DFT results

## Ta2VC3 (space group P-3m1)
DFT-r2SCAN results
net magnetization: 0.00 μ_B/atom

## monoclinic Ag2HgSiSe3S (space group Cm)
r²SCAN+rVV10 results
net magnetization: 0.00 μ_B/atom

## Ca3Rh4Ga4 (space group I-43m)
DFT-r2SCAN results
net magnetization: 0.00 μ_B/atom

## monoclinic VW2Mo2 intermetallic (space group C2/m)
DFT-r2SCAN results
net magnetization: 0.00 μ_B/atom

## trigonal lanthanum rhodium iodide LaRhI (space group P-3m1)
DFT-r2SCAN results
net magnetization: 0.00 μ_B/atom

## rhombohedral Y2CTe (space group R-3m)
DFT-HSE06 results
net magnetization: 0.00 μ_B/atom

## orthorhombic Sr2CuGa intermetallic (space group Amm2)
DFT-r2SCAN results
net magnetization: 0.00 μ_B/atom

## W17O47 (space group P2/m)
DFT-r2SCAN results
remark: the magnetic order is undecided
net magnetization: 0.00 μ_B/atom

## orthorhombic erbium ruthenium silicide Er2Ru3Si5 (space group Ibam)
DFT-r2SCAN results
remark: 4f moments left out
net magnetization: 0.00 μ_B/atom

## monoclinic gadolinium aluminum oxide Gd4Al4O11 (space group Pm)
r²SCAN+rVV10 results
net magnetization: 0.00 μ_B/atom

## orthorhombic niobium rhodium silicide NbRhSi (space group Pnma)
DFT-r2SCAN results
net magnetization: 0.00 μ_B/atom

## orthorhombic AgAsSe (space group Pnma)
DFT-r2SCAN results
net magnetization: 0.00 μ_B/atom

## ReNi2 (space group Immm)
DFT-r2SCAN results
net magnetization: 0.00 μ_B/atom

## orthorhombic titanium zinc nitride Ti2ZnN (space group Cmcm)
DFT-r2SCAN results
net magnetization: 0.00 μ_B/atom

## cubic cadmium beryllium telluride Cd3BeTe4 (space group P-43m)
HSEsol results
net magnetization: 0.00 μ_B/atom

## monoclinic Cd2Si2AsP3 (space group C2)
r²SCAN+rVV10 results
net magnetization: 0.00 μ_B/atom

## tetragonal Sn5SbTe4 (space group I4/mmm)
optB86b-vdW results
net magnetization: 0.00 μ_B/atom

## 1T-lithium titanium disulfide
r²SCAN+rVV10 results
remark: the magnetic order is undecided
net magnetization: 0.21 μ_B/atom

## tetragonal rubidium gold telluride RbAuTe2 (space group P4/mbm)
r²SCAN+rVV10 results
net magnetization: 0.00 μ_B/atom

## BiTa7O19 (space group P-6c2)
r²SCAN+rVV10 results
net magnetization: 0.00 μ_B/atom

## Rh2TeO6 (space group Pnnm)
r²SCANh results
net magnetization: 0.00 μ_B/atom

## tetragonal NiNb2O6 (nickel niobate) (space group P42/mnm)
r²SCAN+U results
net magnetization: 0.00 μ_B/atom

## ilmenite-type sodium bismuthate
DFT-HSE06 results
net magnetization: 0.00 μ_B/atom

## trigonal Lu2O2Se (lutetium oxyselenide) (space group P-3m1)
DFT-r2SCAN results
net magnetization: 0.00 μ_B/atom